Relaxed structures from a DFT study of the reaction N2H4(g) + CH3* → N2H3* + CH4(g) (exchange with a surface group; the molecule's H atom bonds to the surface group's C atom, and the rest of the molecule stays on the surface) at a surface In atom on otherwise H-covered InN(0001)

They can include metastable forms and reference structures, such as a clean host or a free molecule. Learned potentials proposed many of the starting structures, and made any amorphous part.

A slab (B3CF9H24In48N50), relaxed in r2SCAN+rVV10 with the first 45 atoms held:
135
Lattice="12.2549 0 0 -6.1275 10.6131 0 0 0 27.5" pbc="T T F"
F 3.507 1.156 6
F 9.5 2.459 6
F -0.753 3.46 6
F -2.62 4.693 6
F 3.373 5.997 6
F 5.375 6.998 6
F 3.507 8.231 6
F -2.754 9.535 6
F -0.753 10.536 6
B 4.085 0 6.457
B -2.042 3.538 6.457
B 4.085 7.075 6.457
H 10.213 0 6.987
H 1.021 1.769 6.987
H 7.149 1.769 6.987
H 4.085 3.538 6.987
H 1.021 5.307 6.987
H 7.149 5.307 6.987
H -2.043 7.075 6.987
H -5.106 8.844 6.987
H 1.021 8.844 6.987
N 4.085 0 7.997
N 10.213 0 7.997
N 1.021 1.769 7.997
N 7.149 1.769 7.997
N -2.042 3.538 7.997
N 4.085 3.538 7.997
N 1.021 5.307 7.997
N 7.149 5.307 7.997
N -2.043 7.075 7.997
N 4.085 7.075 7.997
N -5.106 8.844 7.997
N 1.021 8.844 7.997
In 2.042 0 8.685
In 8.17 0 8.685
In -1.021 1.769 8.685
In 5.106 1.769 8.685
In 2.042 3.538 8.685
In 8.17 3.538 8.685
In -1.021 5.307 8.685
In 5.106 5.307 8.685
In -4.085 7.075 8.685
In 2.042 7.075 8.685
In -1.021 8.844 8.685
In 5.106 8.844 8.685
N 2.039 -0.001 10.849
N 8.172 0 10.827
N 5.108 1.773 10.848
N 11.233 1.765 10.849
N 2.044 3.538 10.826
N 8.167 3.539 10.849
N -1.021 5.308 10.848
N 5.11 5.301 10.841
N 2.036 7.076 10.842
N 8.168 7.075 10.828
N -1.019 8.842 10.848
N 5.109 8.85 10.841
In 1.021 1.772 11.544
In 7.151 1.767 11.546
In 1.023 5.306 11.546
In -2.046 7.075 11.545
In 4.087 7.075 11.539
In 1.024 8.846 11.547
In 4.086 0 11.556
In 4.084 3.541 11.551
In 10.212 3.537 11.56
In 7.146 5.309 11.553
In 7.146 8.841 11.55
In 4.085 10.609 11.553
N 4.087 0.001 13.745
N 1.023 1.78 13.692
N 7.156 1.762 13.695
N 4.076 3.547 13.697
N 1.031 5.299 13.691
N 7.144 5.32 13.7
N -2.051 7.075 13.694
N 4.087 7.075 13.701
N 7.146 8.832 13.698
N 1.032 8.855 13.693
N 4.078 10.601 13.702
N 10.212 3.535 13.752
In 8.172 0.001 14.447
In 11.249 1.73 14.395
In 5.123 1.806 14.389
In 2.043 3.538 14.445
In 8.13 3.544 14.392
In -0.997 5.337 14.389
In 5.105 5.303 14.418
In -4.084 7.076 14.444
In 2.036 7.076 14.394
In -0.997 8.814 14.388
In 5.11 8.843 14.418
In -4.123 10.612 14.381
N 2.01 7.078 16.533
N 2.005 0.008 16.553
N 8.172 0.009 16.575
N 11.249 1.728 16.575
N 5.128 1.803 16.564
N 2.036 3.534 16.569
N 8.129 3.543 16.57
N -1.004 5.337 16.566
N 5.112 5.289 16.567
N -4.075 7.078 16.571
N -1.002 8.813 16.568
N 5.123 8.852 16.569
In 4.084 0.004 16.878
In 10.212 3.535 16.884
In 4.07 7.073 17.116
In 1.036 1.791 17.398
In 7.159 1.751 17.4
In 4.066 3.546 17.395
In 1.039 5.302 17.359
In 7.144 5.333 17.368
In -2.064 7.075 17.403
In -5.096 8.831 17.368
In 1.04 8.852 17.36
In 4.07 10.592 17.384
H 1.021 1.75 19.133
H 7.137 1.803 19.135
H 1.103 5.38 19.102
H 7.092 5.367 19.116
H -2.007 7.073 19.135
H 1.13 8.782 19.104
H -5.076 8.891 19.109
H 4.106 10.481 19.125
N 3.794 7.055 19.399
C 4.063 3.539 19.574
H 3.041 7.707 19.629
H 3.432 6.147 19.688
H 4.2 2.52 19.939
H 3.107 3.905 19.953
H 4.886 4.142 19.963
H 5.658 6.741 20.04
H 5.21 8.292 20.065
N 4.892 7.357 20.312

A slab (B3CF9H24In48N50), relaxed in r2SCAN+rVV10 with the first 45 atoms held:
135
Lattice="12.2549 0 0 -6.1275 10.6131 0 0 0 27.5" pbc="T T F"
F 3.507 1.156 6
F 9.5 2.459 6
F -0.753 3.46 6
F -2.62 4.693 6
F 3.373 5.997 6
F 5.375 6.998 6
F 3.507 8.231 6
F -2.754 9.535 6
F -0.753 10.536 6
B 4.085 0 6.457
B -2.042 3.538 6.457
B 4.085 7.075 6.457
H 10.213 0 6.987
H 1.021 1.769 6.987
H 7.149 1.769 6.987
H 4.085 3.538 6.987
H 1.021 5.307 6.987
H 7.149 5.307 6.987
H -2.043 7.075 6.987
H -5.106 8.844 6.987
H 1.021 8.844 6.987
N 4.085 0 7.997
N 10.213 0 7.997
N 1.021 1.769 7.997
N 7.149 1.769 7.997
N -2.042 3.538 7.997
N 4.085 3.538 7.997
N 1.021 5.307 7.997
N 7.149 5.307 7.997
N -2.043 7.075 7.997
N 4.085 7.075 7.997
N -5.106 8.844 7.997
N 1.021 8.844 7.997
In 2.042 0 8.685
In 8.17 0 8.685
In -1.021 1.769 8.685
In 5.106 1.769 8.685
In 2.042 3.538 8.685
In 8.17 3.538 8.685
In -1.021 5.307 8.685
In 5.106 5.307 8.685
In -4.085 7.075 8.685
In 2.042 7.075 8.685
In -1.021 8.844 8.685
In 5.106 8.844 8.685
N 2.04 0.001 10.848
N -1.02 1.766 10.848
N 5.107 1.773 10.848
N 2.042 3.539 10.827
N 8.167 3.538 10.848
N -1.018 5.308 10.849
N 5.109 5.301 10.841
N 2.035 7.075 10.841
N 8.169 7.075 10.826
N -1.016 8.843 10.849
N 5.108 8.849 10.842
N 2.041 10.611 10.828
In 1.023 1.773 11.547
In 7.15 1.766 11.545
In 7.146 5.308 11.549
In -2.045 7.076 11.541
In 4.082 7.074 11.541
In 7.147 8.842 11.545
In 4.083 10.612 11.547
In 4.086 0.001 11.557
In -2.042 3.537 11.558
In 4.082 3.54 11.551
In 1.026 5.308 11.554
In 1.027 8.841 11.555
N 4.087 0.002 13.746
N 1.025 1.78 13.696
N 7.154 1.76 13.694
N -2.043 3.536 13.747
N 4.072 3.545 13.697
N 1.035 5.304 13.702
N 7.145 5.318 13.695
N -2.053 7.077 13.688
N 4.08 7.073 13.704
N 1.037 8.843 13.705
N 7.149 8.833 13.69
N 4.074 10.609 13.693
In 8.171 0.001 14.444
In 11.249 1.732 14.392
In 5.122 1.808 14.393
In 8.131 3.543 14.388
In -0.999 5.339 14.384
In 5.106 5.3 14.411
In -4.085 7.076 14.437
In 2.04 7.07 14.43
In -0.999 8.813 14.385
In 5.108 8.849 14.395
In -4.123 10.61 14.384
In 2.042 3.54 14.456
N 5.12 8.866 16.535
N 2.007 0.001 16.561
N 8.169 0.006 16.572
N 11.248 1.733 16.572
N 5.128 1.803 16.567
N 2.035 3.535 16.581
N 8.131 3.54 16.567
N -1.008 5.345 16.553
N 5.117 5.286 16.555
N -4.078 7.077 16.563
N 2.027 7.067 16.591
N -1.002 8.81 16.561
In 4.088 0.003 16.877
In -2.04 3.542 16.879
In 4.098 7.076 17.109
In 1.034 1.79 17.401
In 7.159 1.751 17.397
In 4.067 3.551 17.405
In 1.027 5.288 17.401
In 7.147 5.329 17.359
In -2.066 7.074 17.395
In 7.149 8.828 17.35
In 1.034 8.858 17.364
In 4.071 10.594 17.369
H 1.003 1.708 19.134
H 7.157 1.794 19.133
H 0.908 5.288 19.129
H 7.07 5.374 19.107
H -2.035 7.09 19.129
H 1.051 8.828 19.113
H 7.051 8.814 19.097
H 4.102 10.47 19.112
N 4.442 7.23 19.389
H 4.96 8.099 19.544
C 4.105 3.588 19.578
H 5.071 6.462 19.623
H 2.544 7.695 19.827
H 5.134 3.675 19.928
H 3.51 4.427 19.942
H 3.673 2.667 19.971
N 3.275 7.107 20.222
H 3.489 7.476 21.143

A slab (B3CF9H24In48N50), relaxed in r2SCAN+rVV10 with the first 45 atoms held:
135
Lattice="12.2549 0 0 -6.1275 10.6131 0 0 0 27.5" pbc="T T F"
F 3.507 1.156 6
F 9.5 2.459 6
F -0.753 3.46 6
F -2.62 4.693 6
F 3.373 5.997 6
F 5.375 6.998 6
F 3.507 8.231 6
F -2.754 9.535 6
F -0.753 10.536 6
B 4.085 0 6.457
B -2.042 3.538 6.457
B 4.085 7.075 6.457
H 10.213 0 6.987
H 1.021 1.769 6.987
H 7.149 1.769 6.987
H 4.085 3.538 6.987
H 1.021 5.307 6.987
H 7.149 5.307 6.987
H -2.043 7.075 6.987
H -5.106 8.844 6.987
H 1.021 8.844 6.987
N 4.085 0 7.997
N 10.213 0 7.997
N 1.021 1.769 7.997
N 7.149 1.769 7.997
N -2.042 3.538 7.997
N 4.085 3.538 7.997
N 1.021 5.307 7.997
N 7.149 5.307 7.997
N -2.043 7.075 7.997
N 4.085 7.075 7.997
N -5.106 8.844 7.997
N 1.021 8.844 7.997
In 2.042 0 8.685
In 8.17 0 8.685
In -1.021 1.769 8.685
In 5.106 1.769 8.685
In 2.042 3.538 8.685
In 8.17 3.538 8.685
In -1.021 5.307 8.685
In 5.106 5.307 8.685
In -4.085 7.075 8.685
In 2.042 7.075 8.685
In -1.021 8.844 8.685
In 5.106 8.844 8.685
N 2.038 0 10.842
N 8.168 0.001 10.828
N -1.02 1.767 10.848
N 5.11 1.774 10.841
N 2.045 3.537 10.827
N 8.166 3.534 10.849
N -1.022 5.311 10.848
N 5.107 5.302 10.848
N -4.083 7.076 10.827
N 2.038 7.076 10.848
N -1.017 8.84 10.841
N 5.107 8.848 10.847
In 4.087 0 11.544
In 10.208 0.001 11.546
In 1.024 1.77 11.547
In 1.022 5.303 11.543
In 7.151 5.309 11.542
In -5.104 8.843 11.546
In 7.144 1.765 11.556
In -2.042 3.539 11.557
In 4.085 3.533 11.553
In -2.042 7.081 11.551
In 4.085 7.075 11.555
In 1.019 8.848 11.552
N 4.09 0 13.708
N 10.2 0.001 13.696
N 1.032 1.776 13.692
N 7.142 1.755 13.705
N -2.041 3.54 13.747
N 4.078 3.527 13.701
N 1.025 5.296 13.691
N 7.155 5.316 13.689
N -2.049 7.088 13.699
N 4.085 7.075 13.742
N -5.098 8.836 13.691
N 1.021 8.858 13.698
In -0.998 1.739 14.387
In 5.106 1.773 14.429
In 2.044 3.538 14.445
In 8.132 3.535 14.384
In -1.005 5.346 14.391
In 5.123 5.272 14.386
In -4.084 7.076 14.441
In 2.004 7.078 14.384
In -1.013 8.841 14.421
In 5.128 8.875 14.388
In -4.092 10.611 14.395
In 2.041 10.612 14.453
N -4.115 10.608 16.535
N 8.175 -0.001 16.581
N -1.003 1.738 16.566
N 5.111 1.782 16.587
N 2.038 3.541 16.571
N 8.133 3.542 16.558
N -1.006 5.347 16.57
N 5.13 5.274 16.558
N 2.003 7.069 16.554
N 8.169 7.071 16.566
N -0.998 8.827 16.572
N 5.12 8.876 16.566
In -2.042 3.542 16.879
In 4.081 7.07 16.877
In -2.053 10.602 17.106
In 10.189 0.001 17.405
In 1.04 1.775 17.351
In 7.156 1.753 17.369
In 4.067 3.535 17.398
In 1.034 5.288 17.396
In 7.16 5.329 17.392
In -2.06 7.091 17.383
In -5.093 8.833 17.357
In 1.03 8.857 17.402
H 10.268 0.018 19.137
H 1.121 1.69 19.1
H 7.127 1.828 19.114
H 1.001 5.312 19.131
H 7.136 5.289 19.127
H -2.082 7.176 19.123
H 1.104 8.78 19.129
H -5.02 8.895 19.101
N -2.423 10.555 19.383
H 2.916 0.57 19.571
C 4.072 3.638 19.575
H -2.748 9.609 19.584
H 5.355 0.984 19.836
H 3.775 4.642 19.882
H 3.35 2.938 19.999
H 5.07 3.435 19.966
N 4.851 0.186 20.214
H 4.541 0.437 21.147

A slab (B3F9H20In48N50), relaxed in r2SCAN+rVV10 with the first 45 atoms held:
130
Lattice="12.2549 0 0 -6.1275 10.6131 0 0 0 27.5" pbc="T T F"
F 3.507 1.156 6
F 9.5 2.459 6
F -0.753 3.46 6
F -2.62 4.693 6
F 3.373 5.997 6
F 5.375 6.998 6
F 3.507 8.231 6
F -2.754 9.535 6
F -0.753 10.536 6
B 4.085 0 6.457
B -2.042 3.538 6.457
B 4.085 7.075 6.457
H 10.213 0 6.987
H 1.021 1.769 6.987
H 7.149 1.769 6.987
H 4.085 3.538 6.987
H 1.021 5.307 6.987
H 7.149 5.307 6.987
H -2.043 7.075 6.987
H -5.106 8.844 6.987
H 1.021 8.844 6.987
N 4.085 0 7.997
N 10.213 0 7.997
N 1.021 1.769 7.997
N 7.149 1.769 7.997
N -2.042 3.538 7.997
N 4.085 3.538 7.997
N 1.021 5.307 7.997
N 7.149 5.307 7.997
N -2.043 7.075 7.997
N 4.085 7.075 7.997
N -5.106 8.844 7.997
N 1.021 8.844 7.997
In 2.042 0 8.685
In 8.17 0 8.685
In -1.021 1.769 8.685
In 5.106 1.769 8.685
In 2.042 3.538 8.685
In 8.17 3.538 8.685
In -1.021 5.307 8.685
In 5.106 5.307 8.685
In -4.085 7.075 8.685
In 2.042 7.075 8.685
In -1.021 8.844 8.685
In 5.106 8.844 8.685
N 11.231 1.765 10.848
N 2.047 3.539 10.836
N 8.17 3.537 10.849
N -1.023 5.308 10.847
N -4.086 7.077 10.826
N 2.033 7.079 10.838
N -1.016 8.84 10.848
N 5.11 8.854 10.839
N -4.09 10.609 10.848
N 2.045 10.611 10.827
N 5.106 1.776 10.86
N 5.108 5.298 10.85
In 1.017 1.767 11.535
In 7.159 1.764 11.541
In 1.02 5.314 11.541
In 7.154 5.309 11.542
In -2.046 7.076 11.543
In 4.081 7.083 11.527
In -2.045 10.606 11.547
In -2.041 3.536 11.562
In 4.084 3.543 11.571
In 1.026 8.847 11.555
In 7.143 8.839 11.552
In 4.083 10.609 11.556
N 1.012 1.767 13.687
N 7.171 1.755 13.696
N 1.022 5.318 13.688
N 7.163 5.322 13.692
N -2.052 7.076 13.691
N 4.076 7.094 13.686
N 7.142 8.828 13.698
N 1.039 8.85 13.702
N -2.047 10.598 13.741
N 4.076 10.6 13.704
N 4.076 3.55 13.757
N 10.213 3.534 13.754
In 5.141 1.764 14.342
In 11.239 1.725 14.403
In 1.99 3.541 14.394
In 8.134 3.544 14.399
In -1.006 5.341 14.394
In 5.129 5.359 14.369
In -4.078 7.083 14.448
In 2.043 7.078 14.43
In -0.99 8.803 14.39
In 5.106 8.845 14.433
In -4.13 10.604 14.385
In 2.052 10.604 14.463
N 5.138 5.343 16.545
N 2.002 0.008 16.558
N 8.177 0.004 16.594
N -1 1.731 16.582
N 5.142 1.773 16.568
N 1.998 3.539 16.564
N 8.133 3.539 16.578
N -1.004 5.34 16.566
N -4.075 7.076 16.575
N 2.017 7.07 16.564
N -0.997 8.808 16.564
N 5.125 8.852 16.57
In -2.036 3.538 16.898
In 4.071 3.573 16.891
In -2.055 10.585 16.891
In 4.063 7.099 17.272
In 7.19 1.747 17.422
In 1.023 1.768 17.416
In 1.025 5.331 17.408
In 7.166 5.334 17.39
In -2.062 7.075 17.407
In 1.044 8.845 17.395
In 7.145 8.823 17.378
In 4.082 10.579 17.403
H 1.081 1.78 19.147
H 7.07 1.821 19.149
H 1.019 5.272 19.139
H 7.062 5.339 19.127
H -2.016 7.071 19.139
H 0.992 8.821 19.132
H -5.089 8.875 19.118
H 4.146 10.563 19.145
N 3.899 6.921 19.408
H 2.995 7.291 19.696
H 5.753 7.016 20.125
N 4.844 7.429 20.293
H 4.913 8.446 20.32

A slab (B3F9H20In48N50, net moment 1 μB), relaxed in r2SCAN+rVV10 with the first 45 atoms held:
130
Lattice="12.2549 0 0 -6.1275 10.6131 0 0 0 27.5" pbc="T T F"
F 3.507 1.156 6
F 9.5 2.459 6
F -0.753 3.46 6
F -2.62 4.693 6
F 3.373 5.997 6
F 5.375 6.998 6
F 3.507 8.231 6
F -2.754 9.535 6
F -0.753 10.536 6
B 4.085 0 6.457
B -2.042 3.538 6.457
B 4.085 7.075 6.457
H 10.213 0 6.987
H 1.021 1.769 6.987
H 7.149 1.769 6.987
H 4.085 3.538 6.987
H 1.021 5.307 6.987
H 7.149 5.307 6.987
H -2.043 7.075 6.987
H -5.106 8.844 6.987
H 1.021 8.844 6.987
N 4.085 0 7.997
N 10.213 0 7.997
N 1.021 1.769 7.997
N 7.149 1.769 7.997
N -2.042 3.538 7.997
N 4.085 3.538 7.997
N 1.021 5.307 7.997
N 7.149 5.307 7.997
N -2.043 7.075 7.997
N 4.085 7.075 7.997
N -5.106 8.844 7.997
N 1.021 8.844 7.997
In 2.042 0 8.685
In 8.17 0 8.685
In -1.021 1.769 8.685
In 5.106 1.769 8.685
In 2.042 3.538 8.685
In 8.17 3.538 8.685
In -1.021 5.307 8.685
In 5.106 5.307 8.685
In -4.085 7.075 8.685
In 2.042 7.075 8.685
In -1.021 8.844 8.685
In 5.106 8.844 8.685
N 2.047 3.539 10.839
N -1.023 5.309 10.849
N -4.085 7.078 10.829
N 2.034 7.079 10.843
N 5.111 8.854 10.844
N 2.045 10.612 10.827
N 5.105 1.776 10.864
N 11.231 1.767 10.851
N 8.171 3.539 10.85
N 5.108 5.299 10.856
N -1.017 8.84 10.85
N -4.09 10.608 10.85
In 1.018 1.766 11.532
In 7.159 1.765 11.536
In 1.019 5.312 11.535
In 7.156 5.31 11.539
In -2.046 7.076 11.543
In 4.082 7.083 11.528
In 1.024 8.849 11.548
In -2.046 10.606 11.546
In 4.082 10.612 11.548
In -2.041 3.538 11.561
In 4.083 3.542 11.57
In 7.146 8.838 11.55
N 1.014 1.762 13.69
N 7.173 1.755 13.694
N 1.018 5.313 13.69
N 7.165 5.319 13.696
N -2.053 7.074 13.698
N 4.079 7.09 13.704
N 7.146 8.827 13.706
N 1.033 8.854 13.701
N -2.05 10.594 13.75
N 4.072 10.606 13.701
N -2.043 3.537 13.761
N 4.076 3.544 13.767
In 5.145 1.757 14.335
In 11.24 1.731 14.392
In 1.988 3.538 14.386
In 8.135 3.54 14.396
In -1.008 5.34 14.395
In 5.135 5.346 14.357
In -4.077 7.077 14.445
In 2.03 7.078 14.398
In -0.994 8.802 14.389
In 5.109 8.86 14.405
In -4.127 10.604 14.386
In 2.05 10.606 14.453
N 2.014 7.075 16.548
N 2.002 0 16.576
N 8.174 0.007 16.59
N -0.996 1.736 16.576
N 5.148 1.766 16.567
N 1.995 3.535 16.566
N 8.134 3.54 16.582
N -0.998 5.342 16.581
N 5.143 5.33 16.563
N -4.072 7.07 16.581
N -0.993 8.804 16.574
N 5.119 8.873 16.563
In -2.035 3.538 16.899
In 4.069 3.551 16.883
In -2.051 10.583 16.901
In 4.068 7.103 17.105
In 7.148 8.816 17.349
In 7.189 1.75 17.419
In 1.018 1.767 17.415
In 1.028 5.326 17.389
In 7.179 5.327 17.407
In -2.059 7.075 17.413
In 1.044 8.854 17.38
In 4.074 10.606 17.393
H 10.248 0.003 19.14
H 1.128 5.342 19.132
H 7.067 5.33 19.146
H 1.069 8.779 19.13
H 7.054 8.795 19.11
H 1.059 1.771 19.154
H 7.078 1.807 19.153
H -2.026 7.078 19.152
N 3.816 7.247 19.326
H 2.862 7.227 19.681
H 5.556 8.076 19.873
N 4.631 7.807 20.208
H 4.233 8.368 20.95
